Y2RhZn (P4/mmm), neutral Rh vacancy, 32-atom cell, from the pure elements by vdW-DF-cx (remark: doubtful: it includes the strain energy of another functional's geometry) => formation energy 2.05 eV